## GaAs₁₋ₓPₓ (x = 0.25)/GaAs₁₋ₓPₓ (x = 0.125) heterostructure on GaAs(001)
HSE06 + SOC results
conduction band discontinuity ΔEc (positive if higher in the second layer): -0.068 eV
valence band discontinuity ΔEv (positive if higher in the first layer): -0.037 eV
theoretical bandgap of the first layer: 1.506 eV
theoretical bandgap of the second layer: 1.401 eV